Task: estimate the r2SCAN+D4 result for CaMg2Cu4 (I4/mmm) (remark: doubtful: it includes the strain energy of another functional's geometry).
Answer: formation enthalpy -0.02 eV/atom

Q: What does r2SCAN give for monoclinic ZnBiS2Cl (C2/m, monoclinic)?
A: The formation enthalpy is -0.80 eV/atom.

Task: estimate the MS-PBEl result for InGa4As2Sb3 (R3m) (remark: doubtful: it includes the strain energy of another functional's geometry).
Answer: formation enthalpy -0.18 eV/atom

Task: estimate the MACE-MPA-0 (machine-learned potential) result for orthorhombic Ba2TiOS3 (Immm, orthorhombic).
Answer: formation enthalpy -2.12 eV/atom

Task: estimate the r2SCAN result for tetragonal lanthanum zinc mercury silicide LaZn2HgSi (I4mm, tetragonal).
Answer: formation enthalpy -0.45 eV/atom

Task: estimate the PET-OMat-S (machine-learned potential) result for MgAl2Te4 (I-4).
Answer: formation enthalpy -0.59 eV/atom

Q: What does HSE06 give for monoclinic Ca5MgSSe5 (Cm, monoclinic)?
A: The formation enthalpy is -2.07 eV/atom.

Task: estimate the LDA result for tetragonal hafnium ruthenium vanadium silicide HfRuVSi2 (I-4m2, tetragonal) (remark: doubtful).
Answer: formation enthalpy -0.56 eV/atom